1. MgGe2Sn2O5 (Cm): PBEsol average distance from the Ge site to its first coordination shell 2.163 angstrom
2. Ti2V3Rh (R-3m), with the lattice vectors of Hf2V3Rh: SevenNet-0 (machine-learned potential) C44 18.03 GPa, Voigt-Reuss-Hill Poisson ratio ν_VRH 0.409, polycrystalline longitudinal sound velocity 4.909 km s⁻¹, vt (polycrystal) 1.928 km s⁻¹, Debye temperature from elastic constants 255.4 K
3. Ti3CoPt2Si3 (P3m1): vdW-DF theoretical Eg 0.00 eV
4. dinickel nitride (Pbcn): HSE06 min. optical phonon freq. at Γ (imag. as negative) -124.1 1/cm
5. Zr6CrSb2 (P-62m): PET-OMat-S (machine-learned potential) C44 62.02 GPa, Voigt-Reuss-Hill Poisson ratio ν_VRH 0.304, polycrystalline longitudinal sound velocity 4.780 km s⁻¹, vt (polycrystal) 2.537 km s⁻¹, Debye temperature from elastic constants 302.9 K
6. TaPd8 (I4/mmm): LDA E_form -0.34 eV atom⁻¹
7. germanium carbide (P6_3/mmc): HSE06 theoretical Eg 1.07 eV
8. TaAu5 (P4/mmm), under uniaxial strain of +0.75% in the [100] direction: PBEsol electronic DOS in a window of about ±0.2 eV centered on the Fermi energy 0.451 states/eV per atom, E_strain 0.275 meV atom⁻¹, uniaxial stress σ (positive in tension) 0.799 GPa
9. Rb2PbTe2 (Ibam), -0.75% (001) biaxial strain: PET-OMat-S (machine-learned potential) E_strain 0.440 meV atom⁻¹, average of the two in-plane principal stresses (tension taken as positive) -0.195 GPa
10. TiCd3 (Pmmn): MACE-MPA-0 (machine-learned potential) mean atomic volume 20.2 A^3/atom
11. PbCdS2 (P3m1), at 2 GPa: r2SCAN unit-cell parameter a 4.125 angstrom, c 7.781 angstrom, theoretical density 5.557 g/cc, average nearest-neighbor distance ⟨dNN⟩ 2.585 angstrom, d_min(S–first shell) 2.509 angstrom, maximum first-shell bond length around sulfur 2.745 angstrom
12. ZrNb2MoC4 (R-3m): WC electronic DOS in a window of about ±0.2 eV centered on the Fermi energy 0.371 states/eV per atom
13. Fe5RuPd4 (Cmmm), -3% biaxial strain in the (100) plane: v2-sregTM theoretical Eg 0.00 eV
14. V2MoS8 (Cmm2), at 1 GPa: PBEsol+DMFT theoretical Eg 0.00 eV
15. Y3LuS4Te2 (P-1), ordered, space group P-1, 36% unlike pairs: r2SCAN mean atomic volume 29.8 A^3/atom
16. GaB5N3As3 (Cm): r2SCAN theoretical density 4.404 g/cc, average nearest-neighbor distance ⟨dNN⟩ 1.730 angstrom, unit-cell parameter a 12.60 angstrom, lattice constant b 2.646 angstrom, c 8.844 angstrom, β angle of the conventional unit cell 92.68 degrees